Q: What does r²SCAN+rVV10 give for LaBrCl [P4/nmm]?
A: The formation energy is -2.3 eV per atom.

Q: What does DFT-r2SCAN give for Pr4O4Se3 [Amm2]?
A: The formation energy is -3.0 eV per atom.

Q: What does DFT-PBEsol give for ScTiIr5P2 [P4/mmm]?
A: The formation energy is -0.9 eV per atom.

Task: estimate the DFT-r2SCAN result for LiPdCu6 [P4/mmm].
Answer: formation energy -0.1 eV per atom

Task: estimate the r²SCAN+rVV10 result for zinc phosphorus triselenide [P-31m].
Answer: formation energy -0.4 eV per atom

Q: What does DFT-r2SCAN give for LiPbAlS4 [I-4]?
A: The formation energy is -0.9 eV per atom.

Q: What does PBE0 give for RbTaO2(OH)2 [P31m]?
A: The formation energy is -2.1 eV per atom.

Q: What does DFT-r2SCAN give for Ca2Mg2Cd [I4/mmm]?
A: The formation energy is -0.2 eV per atom.